Compound, Space group, System, Method, Remark, Result
ordered Hf0.5Zr0.5O2, "Pc, no. 7", "interstitial palladium (Pd_i) diffusion, an ordered alloy, path: the lowest for long-range travel along one line, charge +2", HSE06, not checked against measurements, migration barrier 2.10 eV
diffusion of the Al self-interstitial in bulk θ-CuAl2, -, -, PBEsol, "the same calculation in r2SCAN missed its lab check; the defect's lowest form includes an antisite, and might come apart", migration barrier 0.87 eV
NTi, "Fm-3m, no. 225", interstitial sodium (Na_i) diffusion, r2SCAN, not checked against measurements, migration barrier (in all three dimensions) 0.75 eV; solution energy at the highest saddle (against bulk Na) 10.62 eV
C, "Fd-3m, no. 227", "interstitial boron (B_i) diffusion, path: the lowest for long-range travel, charge +1", PBEsol, -, migration barrier 0.67 eV
Si2Ta, "P6_222, no. 180", interstitial nickel (Ni_i) diffusion, optB86b-vdW on r2SCAN geometries, not checked against measurements, migration barrier (along [100]) 2.27 eV; migration barrier (in all three dimensions) 2.46 eV; solution energy at the highest saddle (against bulk Ni) 3.30 eV
AlRu, "Pm-3m, no. 221", "vacancy-assisted tin migration, substituting for Ru, as a complex with a vacant Ru site", optB86b-vdW on r2SCAN geometries, not checked against measurements; an upper bound; activation energies built on it missed their lab check, migration barrier (in all three dimensions) 2.36 eV; top of the highest hop in which the guest moves (above the lowest guest-vacancy pair) 2.15 eV
diffusion of the Al vacancy along the Σ3 (112)[1-10] symmetric tilt grain boundary in L12 Al3Sc, -, -, RPBE, not checked against measurements, "migration barrier (along [1-10]) 0.88 eV; migration barrier (along [11-1]) 0.75 eV; migration barrier in the easiest direction minus the bulk's -0.16 eV; migration barrier in the easiest direction minus the bulk's, plus the segregation energy -0.36 eV"
the Zr vacancy on Si-terminated C49 ZrSi2(130), -, "ideal cut, lowest-energy termination", r2SCAN, this method missed its lab check on pure metals' adatoms; its lowest form is Si vacancy plus Zr vacancy plus Si adatom; a lower path may exist; a lower form of the defect may exist; this ideal face wouldn't be stable in equilibrium, "migration barrier (along [001]) 2.62 eV; activation energy of diffusion, formation plus migration (along [001], stoichiometric crystal at 300 °C) 2.96 eV; migration barrier counted from the lowest metastable state on its path (along [001]) 2.53 eV"
diffusion of the B interstitial or interstitialcy along the Σ19 (331)[1-10] symmetric tilt grain boundary in diamond-cubic Si, -, charge state q = 0, HSE06, not checked against measurements, "migration barrier (along [1-10]) 1.23 eV; migration barrier (along [11-6]) 1.39 eV; migration barrier in the easiest direction minus the bulk's 0.91 eV; migration barrier in the easiest direction minus the bulk's, plus the segregation energy -0.18 eV"
Al surface vacancy on CsCl-structured RhAl(210) with Al termination, -, "most stable termination, unreconstructed", PBEsol, the same calculation in r2SCAN missed its lab check on pure metals' adatoms, "migration barrier (along [001]) 1.24 eV; activation energy of diffusion, formation plus migration (along [001], stoichiometric crystal at 300 °C) 1.70 eV; migration barrier (across [001]) 2.21 eV; activation energy of diffusion, formation plus migration (across [001], stoichiometric crystal at 300 °C) 2.66 eV"
Zr adatom on Al-terminated D023 Al3Zr(103), -, "most stable termination, unreconstructed", PBEsol, the same calculation in r2SCAN missed its lab check on pure metals' adatoms; its lowest form is Zr on Al's site plus Al adatom; a lower path may exist; a lower form of the defect may exist; uses lower magnetic states in which it wasn't relaxed; this ideal face wouldn't be stable in equilibrium, "migration barrier (across [010]) 1.98 eV; activation energy of diffusion, formation plus migration (across [010], stoichiometric crystal at 300 °C) 3.02 eV; saddle-point energy relative to the unreconstructed defect (across [010]) 1.83 eV"
diamond-cubic Ge, Fd-3m, "Cl migration by the interstitial mechanism, path: the lowest for long-range travel, charge +1", DD-r2SCAN, -, migration barrier 1.72 eV
Ti2AlN, P63/mmc, Si migration by the interstitial mechanism, RPBE on r2SCAN geometries, not checked against measurements, migration barrier (within the (001) plane) 0.37 eV; upper bound on the migration barrier (in all three dimensions) 6.39 eV; solution energy at the highest saddle (against bulk Si) 1.79 eV
the Ru adatom on hcp Ru(11-20), -, "in a larger cell of 160 sites, ideal cut", PBEsol, the same calculation in r2SCAN missed its lab check; uses lower magnetic states in which it wasn't relaxed; this ideal face wouldn't be stable in equilibrium, migration barrier (along [001]) 0.86 eV; migration barrier (across [001]) 1.56 eV
wurtzite GaN, -, "migration of the B_Ga–V_Ga pair, path: the lowest for long-range travel, charge -3", r2SCAN, not checked against measurements, migration barrier 2.06 eV
diffusion of the Ni self-interstitial along the coincidence interface of NiAl(110) with bcc Ta(110), -, "2:3 interface supercell, azimuthal rotation 0°, misfit strain of 0.1% and 0.1% taken up by Ta", r2SCAN, this method missed its lab check; an idealized interface; a path might leave an antisite behind; may depend on the cell's width, "migration barrier (along [1-10]) 2.27 eV; migration barrier in the easiest direction minus the bulk's 0.26 eV; migration barrier in the easiest direction minus the bulk's, plus the segregation energy -2.88 eV"
HfN, "Fm-3m, no. 225", interstitial ruthenium (Ru_i) diffusion, r2SCAN, not checked against measurements; sensitive to the numerical settings, "migration barrier (in all three dimensions) 0.33 eV; solution energy at the highest saddle (against bulk Ru) 9.46 eV; migration barrier as a true interstitial, never resting on a host atom's site 0.19 eV"
Al adatom on Al-terminated A15 Mo3Al(111), -, "most stable termination, unreconstructed", PBEsol, the same calculation in r2SCAN missed its lab check on pure metals' adatoms; this ideal face wouldn't be stable in equilibrium, migration barrier 1.20 eV
4H-CSi, "P6_3mc, no. 186", "interstitial silver (Ag_i) diffusion, path: the lowest for long-range travel within one plane, charge +1", r2SCAN, not checked against measurements, migration barrier 0.46 eV
CTa, "Fm-3m, no. 225", interstitial titanium (Ti_i) diffusion, PBEsol on r2SCAN geometries, not checked against measurements, migration barrier (in all three dimensions) 0.60 eV; solution energy at the highest saddle (against bulk Ti) 9.61 eV
Ni adatom on Ni/Si-terminated fluorite NiSi2(110), -, surface reconstruction not considered, PBEsol, the same calculation in r2SCAN missed its lab check on pure metals' adatoms; a lower path may exist; this ideal face wouldn't be stable in equilibrium, migration barrier (across [-110]) 1.62 eV
Al3Pt2, "P-3m1, no. 164", V_Pt-V_Al divacancy, RPBE, the same calculation in r2SCAN missed its lab check on diffusion in compounds; a lower path may exist, "migration barrier (in the basal plane) 1.40 eV; activation energy of diffusion, formation plus migration (in the basal plane, stoichiometric crystal at 300 °C) 3.86 eV; migration barrier (along c) 2.10 eV; activation energy of diffusion, formation plus migration (along c, stoichiometric crystal at 300 °C) 4.56 eV"
the Cu adatom on fcc Cu(311), -, "in a larger cell of 165 sites, ideal cut", r2SCAN, this method missed its lab check, migration barrier (along [0-11]) 0.35 eV; migration barrier (across [0-11]) 0.97 eV
C54 Si2Ti, "Fddd, no. 70", "migration of the Ru_Ti–V_Ti pair, path: the lowest for long-range travel along one line", PBEsol, not checked against measurements, migration barrier 4.27 eV